Relaxed structures from a DFT study of the aqueous equilibrium [Pb(C3H2O4)(H2O)3] + 2 H2O ⇌ [Pb(C3H2O4)(OH)(H2O)4]⁻ + H⁺; ligand, in any protonation state: malonate

They can include metastable forms and fragments. Learned potentials proposed many of the starting structures.

A dissolved species (3 C, 3 H, 5 O and 1 Pb atoms, charge -1, singlet), relaxed in B3LYP-D4 in a continuum of water:
12
pbc="F F F"
Pb -0.128 1.508 -1.907
O -0.518 -0.802 -1.53
C -0.532 -1.431 -0.411
O -0.884 -2.622 -0.308
C -0.071 -0.687 0.846
C -0.882 0.566 1.19
O -0.916 1.522 0.332
O -1.46 0.624 2.292
H 0.968 -0.364 0.669
H -0.089 -1.374 1.699
O 1.966 1.268 -1.148
H 2.545 1.793 -1.724

A dissolved species (3 C, 7 H, 7 O and 1 Pb atoms, charge -1, singlet), relaxed in B3LYP-D4 in a continuum of water:
18
pbc="F F F"
Pb -0.218 2.407 -0.687
O 0.261 -3.289 -0.48
C -0.275 -2.173 -0.284
O -0.802 -1.459 -1.193
C -0.304 -1.629 1.161
C 0.285 -0.227 1.213
O -0.522 0.752 1.063
O 1.527 -0.097 1.353
H -1.356 -1.595 1.482
H 0.261 -2.303 1.815
O 2.109 2.436 0.628
O -2.223 0.805 -1.291
O 0.92 0.949 -1.926
H 2 1.514 0.992
H 0.483 0.085 -1.815
H -2.446 0.871 -2.233
H 2.046 3.022 1.398
H -1.748 -0.069 -1.195

A dissolved species (3 C, 5 H, 6 O and 1 Pb atoms, charge -1, singlet), relaxed in B3LYP-D4 in a continuum of water:
15
pbc="F F F"
Pb -2.449 -0.598 -0.837
O -0.343 0.15 -1.676
C 0.32 1.178 -1.268
O 0.022 2.353 -1.541
C 1.539 0.877 -0.389
C 1.076 0.107 0.854
O 1.229 -1.153 0.866
O 0.512 0.766 1.767
H 2.241 0.263 -0.97
H 2.02 1.819 -0.096
O -2.338 0.741 0.916
O -1.155 -2.289 0.491
H -1.42 0.804 1.243
H -1.011 -3.09 -0.038
H -0.243 -1.926 0.68

A dissolved species with 12 outer waters (3 C, 27 H, 17 O and 1 Pb atoms, charge -1, singlet), relaxed in B3LYP-D4 in a continuum of water:
48
pbc="F F F"
Pb -3.178 0.098 2.032
O -1.046 -0.805 1.284
C -0.107 -0.221 0.656
O 0.652 -0.837 -0.137
C 0.123 1.265 0.872
C -1.005 2.175 0.381
O -2.208 1.822 0.54
O -0.678 3.281 -0.131
H 1.068 1.568 0.409
H 0.193 1.442 1.959
O -2.123 1.267 3.632
H -2.445 0.981 4.501
O -0.271 -3.104 -1.397
H 0.279 -3.069 -2.21
H 0.031 -2.327 -0.87
O -2.908 -2.034 3.683
H -2.238 -2.623 3.251
H -3.739 -2.533 3.659
O -0.981 -5.11 0.28
H -0.714 -4.441 -0.403
H -1.878 -5.379 0.031
O -0.867 -3.29 2.389
H -0.973 -3.99 1.704
H -0.817 -2.45 1.876
O -1.697 3.934 3.547
H -1.881 2.956 3.536
H -1.979 4.278 2.675
O 2.637 1.731 -2.651
H 2.311 2.502 -2.128
H 1.835 1.189 -2.84
O 1.791 3.853 -1.081
H 1.672 4.678 -1.575
H 0.895 3.644 -0.709
O 3.28 -0.181 -0.752
H 2.358 -0.377 -0.464
H 3.163 0.551 -1.405
O -2.346 5.137 1.013
H -3.261 4.967 0.745
H -1.807 4.506 0.478
O 1.398 -2.549 -3.588
H 2.317 -2.514 -3.21
H 1.477 -2.98 -4.452
O 3.798 -2.334 -2.337
H 3.657 -1.538 -1.755
H 4.538 -2.096 -2.915
O 0.459 0.002 -2.893
H 0.452 -0.202 -1.937
H 0.764 -0.841 -3.295

A dissolved species with 12 outer waters (3 C, 31 H, 19 O and 1 Pb atoms, charge -1, singlet), relaxed in B3LYP-D4 in a continuum of water:
54
pbc="F F F"
Pb -1.558 2.271 -0.077
O -0.992 -3.229 0.243
C -1.696 -2.28 0.689
O -2.682 -1.786 0.074
C -1.331 -1.696 2.064
C -0.818 -0.267 1.917
O -1.682 0.646 1.735
O 0.424 -0.057 1.95
H -2.244 -1.677 2.675
H -0.571 -2.321 2.544
O 0.921 2.246 0.66
O -3.616 0.725 -0.493
O -0.621 0.714 -1.441
H 0.866 1.412 1.199
H -1.33 0.171 -1.82
H -3.696 0.654 -1.479
H 1.232 2.944 1.292
H -3.299 -0.162 -0.19
O 0.034 -2.984 -2.343
H 0.641 -2.223 -2.187
H -0.335 -3.164 -1.449
O 4.266 0.419 0.963
H 3.908 0.911 0.189
H 3.702 -0.386 1.003
O -2.601 -2.039 -2.662
H -1.66 -2.298 -2.779
H -2.693 -2.006 -1.677
O 2.352 -1.607 0.912
H 1.626 -1.121 1.375
H 2.128 -2.56 1.031
O -5.286 2.156 1.171
H -6.002 2.524 0.632
H -4.745 1.628 0.54
O 1.327 -4.144 1.262
H 1.619 -4.815 0.628
H 0.444 -3.836 0.926
O 3.714 1.952 3.151
H 4.571 2.205 3.527
H 3.933 1.393 2.358
O 2.003 3.962 2.473
H 2.693 3.3 2.74
H 2.494 4.682 2.049
O 2.909 1.671 -1.178
H 2.216 1.963 -0.538
H 2.568 0.795 -1.471
O 1.581 -0.761 -1.628
H 1.836 -1.096 -0.736
H 0.746 -0.225 -1.488
O -3.612 0.402 -3.218
H -3.172 -0.485 -3.135
H -2.932 0.99 -3.58
O 0.697 2.375 -3.134
H 1.564 2.361 -2.691
H 0.159 1.751 -2.578

A dissolved species with 12 outer waters (3 C, 35 H, 21 O and 1 Pb atoms, charge -1, singlet), relaxed in B3LYP-D4 in a continuum of water:
60
pbc="F F F"
Pb -0.54 1.542 0.81
O -0.745 -3.927 -0.883
C -1.109 -3.063 -0.047
O -1.9 -2.108 -0.321
C -0.586 -3.171 1.394
C 0.007 -1.863 1.916
O -0.787 -0.948 2.263
O 1.27 -1.753 1.956
H -1.454 -3.426 2.023
H 0.151 -3.978 1.459
O 1.88 0.854 1.859
O -2.961 0.236 0.698
O -0.023 0.041 -0.816
H 1.723 -0.124 1.969
H -0.65 -0.695 -0.69
H -3.52 0.429 -0.092
H 1.759 1.265 2.75
H -2.593 -0.664 0.536
O -2.008 2.784 -1.129
H -1.693 2.257 -1.909
H -1.611 3.661 -1.243
O 1.06 3.12 -0.565
H 1.072 2.965 -1.537
H 1.981 2.918 -0.283
O 3.501 1.022 -2.368
H 3.615 1.412 -1.474
H 3.046 0.155 -2.195
O -3.443 1.589 3.057
H -3.471 2.517 2.777
H -3.322 1.079 2.221
O 1.438 2.516 -3.283
H 2.239 1.975 -3.037
H 1.76 3.217 -3.869
O 2.069 -1.223 -1.873
H 2.408 -1.84 -1.183
H 1.292 -0.76 -1.447
O -0.959 1.093 -2.995
H -0.564 0.659 -2.167
H -0.193 1.578 -3.367
O 1.3 2.073 4.256
H 0.379 1.705 4.323
H 1.185 3.023 4.104
O -1.08 0.783 4.335
H -0.86 0.109 3.649
H -1.903 1.188 3.978
O -4.448 0.576 -1.602
H -3.879 -0.057 -2.109
H -4.234 1.448 -1.967
O -2.713 -1.192 -2.797
H -2.043 -0.53 -3.056
H -2.365 -1.598 -1.965
O 3.534 2.13 0.204
H 3.047 1.59 0.881
H 4.254 2.577 0.674
O 2.902 -2.967 0.136
H 2.488 -3.825 -0.111
H 2.308 -2.597 0.835
O 1.543 -5.309 -0.561
H 1.779 -5.623 -1.447
H 0.669 -4.846 -0.676
